{"formula": "AgCuSnBi", "sg": "P3m1", "xc": "LAK", "remark": "doubtful: it includes the strain energy of another functional's geometry", "formation energy [eV per atom]": 0.22}
{"formula": "ordered Cd0.5Zn0.5S0.5Se0.5", "sg": "P3m1", "xc": "PBE+D3(BJ)", "remark": "without LO-TO splitting", "highest zone-center phonon frequency [cm⁻¹]": 300}
{"formula": "ordered TaWSe2.5Te1.5", "sg": "P3m1", "xc": "r²SCAN+rVV10", "theoretical band gap [eV]": 0.00}
{"formula": "RbNaSe", "sg": "F-43m", "xc": "PBE+D3(BJ)+SOC", "formation energy [eV per atom]": -1.07}
{"formula": "Mg2SnSiN4", "sg": "I-4", "xc": "PBE+D3", "remark": "doubtful: it includes the strain energy of another functional's geometry", "formation energy [eV per atom]": -0.76}
{"formula": "Ti3Co3Ge2Si", "sg": "P-6", "xc": "DFT (PBEsol)", "formation energy [eV per atom]": -0.73}
{"formula": "ThCo2Sn2", "sg": "P4/nmm", "case": "spins alternating (100) planes", "xc": "DFT (PBEsol)", "theoretical band gap [eV]": 0.00}
{"formula": "SnGe", "sg": "P-3m1", "xc": "r2SCAN meta-GGA", "formation energy [eV per atom]": 0.04}
{"formula": "Ga2AlSbAs2", "sg": "I-4m2", "xc": "PET-MAD-S 1.6 (machine-learned potential)", "remark": "without LO-TO splitting", "highest zone-center phonon frequency [cm⁻¹]": 361}
{"formula": "Sr4AuInN2", "sg": "Amm2", "xc": "DFT (PBEsol)", "lattice constant a [Å]": 5.229, "lattice constant b [Å]": 3.722, "lattice constant c [Å]": 19.84, "density [g/cm³]": 5.935, "mean distance to the nearest neighbour [Å]": 2.628, "shortest distance from In to its first shell of neighbours [Å]": 2.870}
{"formula": "ordered Ba0.5Ca0.5Hf0.5Zr0.5O3", "sg": "Pmmm", "xc": "DFT (PBEsol)", "mean electron effective mass [electron masses]": 0.48}
{"formula": "TaWMo2Si8", "sg": "Cmm2", "case": "under 1.5 GPa", "xc": "DFT (PBE)", "density of states within about 0.4 eV of the Fermi level [states/eV per atom]": 0.238}
{"formula": "Mg2NF", "sg": "R3m", "case": "in the Co2NF lattice", "xc": "DFT (PBEsol)", "density of states within about 0.2 eV of the Fermi level [states/eV per atom]": 0.234, "mean Fermi velocity [10⁵ m/s]": 1.862}
{"formula": "Hf2NbTiO8", "sg": "P-42m", "case": "under biaxial strain of +1.5% in the (001) plane", "xc": "DFT-LDA", "theoretical band gap [eV]": 0.00}
{"formula": "cubic CsPbBr3", "sg": "Pm-3m", "case": "+2% uniaxial strain along [110], other dimensions held", "xc": "DFT (PBEsol)", "remark": "without LO-TO splitting", "highest zone-center phonon frequency [cm⁻¹]": 91}
{"formula": "InGa6As7", "sg": "R3m", "case": "under 2 GPa", "xc": "DFT (PBEsol)", "lattice constant a [Å]": 4.008, "lattice constant c [Å]": 68.86, "density [g/cm³]": 5.501, "mean distance to the nearest neighbour [Å]": 2.438, "shortest distance from In to its first shell of neighbours [Å]": 2.537, "longest distance from In to its first shell of neighbours [Å]": 2.600}
{"formula": "PdNiGeSi", "sg": "Pmn21", "xc": "CHGNet 0.3.0 (machine-learned potential)", "volume [Å³ per atom]": 14.4}
{"formula": "RuNiCu", "sg": "I4mm", "xc": "DFT (PBE)", "volume [Å³ per atom]": 12.3}
{"formula": "RuCoNiSi6", "sg": "Imm2", "case": "under 4 GPa", "xc": "DFT (PBEsol)", "longest distance from Ni to its first shell of neighbours [Å]": 2.331, "change in volume [%]": -2.064}
{"formula": "rutile VO2", "sg": "P42/mnm", "case": "-1% uniaxial strain along [001]", "xc": "r²SCAN+rVV10", "density of states within about 0.2 eV of the Fermi level [states/eV per atom]": 0.431, "spin polarisation near the Fermi level [%]": 100, "largest spin moment on one atom [μB]": 1.109}
{"formula": "CdZnTe2", "sg": "P-4m2", "xc": "DFT (PBEsol)", "density [g/cm³]": 5.803, "mean distance to the nearest neighbour [Å]": 2.685, "lattice constant a [Å]": 4.428, "lattice constant c [Å]": 6.319, "mean distance from the Zn site to its 4 nearest neighbours [Å]": 2.648}
{"formula": "Fe2CoNi", "sg": "R3m", "xc": "EAM (force field)", "shear modulus (Hill average) [GPa]": 45.17, "Young's modulus (Hill average) [GPa]": 122.3, "elastic constant C11 [GPa]": 250.1, "elastic constant C12 [GPa]": 103.0, "elastic constant C13 [GPa]": 69.85, "elastic constant C33 [GPa]": 270.2}
{"formula": "NiSi2", "sg": "I4/mmm", "experiment": "NiSi2 (cubic, Fm-3m): density 4.83 g/cm³ (298 K)", "xc": "DFT (PBE)", "density [g/cm³]": 4.943, "mean distance to the nearest neighbour [Å]": 2.335, "lattice constant a [Å]": 3.313, "lattice constant c [Å]": 7.031, "shortest distance from Ni to another atom [Å]": 2.335}
{"formula": "ordered Si0.5Ge0.5", "sg": "P3m1", "case": "+1% uniaxial deformation along [0001]", "xc": "Tersoff (force field)", "lowest optical phonon at the zone centre (negative if imaginary) [cm⁻¹]": 105.0}
{"formula": "ordered Sn0.5Ge0.5Se0.5Te0.5", "sg": "Pmn21", "xc": "PBE0", "theoretical smallest direct gap [eV]": 1.524}
{"formula": "Ga7SbAs8", "sg": "Pm", "xc": "DFT (PBEsol)", "volume [Å³ per atom]": 23.8}
{"formula": "Y3TiO6", "sg": "P-62m", "case": "under biaxial strain of +2.25% in the (0001) plane", "xc": "r2SCAN meta-GGA", "theoretical band gap [eV]": 0.00}
{"formula": "CuAu-ordered AlGaN2", "sg": "P-4m2", "xc": "PW91", "mean electron effective mass [electron masses]": 0.24}
{"formula": "GdGa2AlO6", "sg": "Cm", "case": "in the InGa2AlO6 lattice", "xc": "DFT (PBEsol)", "mean electron effective mass [electron masses]": 0.35}
{"formula": "CeAuSb2", "sg": "P4/nmm", "xc": "MACE-MPA-0 (machine-learned potential)", "formation energy [eV per atom]": -0.71}
{"formula": "Ti5C3Si2", "sg": "C2/m", "case": "under 3 GPa", "xc": "DFT-LDA", "lattice constant a [Å]": 5.190, "lattice constant b [Å]": 2.997, "lattice constant c [Å]": 15.07, "density [g/cm³]": 4.727, "mean distance to the nearest neighbour [Å]": 2.183, "mean distance from the Ti site to its first shell of neighbours [Å]": 2.088}
{"formula": "B3Al5N8", "sg": "Cm", "xc": "PET-OMat-S (machine-learned potential)", "volume [Å³ per atom]": 8.8}